Calculated properties

Calculations on YBaCuFeO5 [P4mm] (+1% uniaxial strain along [001]) with HSE06 hybrid DFT (remark: not the ground state; doubtful: the run may have ended in a false, metastable or unconverged electronic or spin state) yield a highest spin magnetic moment among all atomic sites of 4.140 μB. With DFT-LDA, we obtain for rhombohedral GaAlNP [R3m, no. 160] (biaxially strained by +1% in the (0001) plane) an atomic volume of 15 Å³ per atom. With vdW-DF3-opt2, we obtain for orthorhombic TiWCoPt [Pmmm, no. 47] a density of electronic states g(E) within roughly 0.4 eV on either side of the Fermi level of 0.882 states/eV per atom. Calculations on trigonal CdZn<sub>2</sub>S<sub>3</sub> [P3m1, no. 156] (biaxially strained by +0.8% in the (11-20) plane) with PET-OMAD-S (machine-learned potential) yield an E<sub>strained</sub> − E<sub>unstrained</sub> of 1.058 meV/atom and an avg. in-plane stress (+ = tension) of 0.995 GPa. Calculations on tetragonal ZrTiZn [I4mm, no. 107] with MS-B86bl yield a formation enthalpy of -0.2 eV/atom. With DFT-LDA, we obtain for rhombohedral MgAcSiBr [R-3m, no. 166] (remark: doubtful: it includes the strain energy of another functional's geometry) a formation enthalpy of -1.1 eV/atom. With DFT (PBEsol), we obtain for CoSi [Pnma] (-0.5% uniaxial strain along [010]) a density of electronic states g(E) within roughly 0.2 eV on either side of the Fermi level of 0.597 states/eV per atom, an E<sub>strained</sub> − E<sub>unstrained</sub> of 0.081 meV/atom and a longitudinal stress in uniaxial tension (+) or compression (−) of -0.419 GPa. With mTASK, we obtain for Na2MnSnI6 [R3] a net spin moment of 0.5 μB/atom. With rev-vdW-DF2, we obtain for trigonal Sr<sub>2</sub>CdI<sub>6</sub> [P-31m, no. 162] (external pressure of 1.5 GPa) a calculated direct band gap of 2.235 eV. Calculations on tetragonal NiRhAl<sub>2</sub> [I-4m2, no. 119] with r2SCAN meta-GGA yield a formation enthalpy of -0.7 eV/atom. Calculations on ScRh2Ni [P4/mmm] with PET-OMat-S (machine-learned potential) (remark: without LO-TO splitting) yield an ω<sub>max</sub>(Γ) of 255 cm^-1. Calculations on monoclinic Pt<sub>2</sub>SSe<sub>3</sub> [Cm, no. 8] (external pressure of 2 GPa) with rVV10 yield a density of electronic states g(E) within roughly 0.2 eV on either side of the Fermi level of 0.218 states/eV per atom. With MACE-MPA-0 (machine-learned potential), we obtain for cubic Cd<sub>2</sub>C [Fm-3m, no. 225] a max. Γ phonon freq. (computed cell) of 260.6 cm^-1. With MACE-MPA-0 (machine-learned potential), we obtain for Mg2CdHgSe4 [Pm] (+1% biaxial strain in the (100) plane) an E<sub>strained</sub> − E<sub>unstrained</sub> of 0.989 meV/atom and an avg. in-plane stress (+ = tension) of 0.519 GPa. With PET-OMat-S (machine-learned potential), we obtain for tetragonal Ta<sub>3</sub>Tl [P4/mmm, no. 123] (external pressure of 1.5 GPa) an atomic volume of 19 Å³ per atom. Calculations on Mg3ZnO4 [Cmmm] (+2.4% biaxial strain in the (001) plane) with HSE06 hybrid DFT yield a calculated band gap E<sub>g</sub> of 4.9 eV.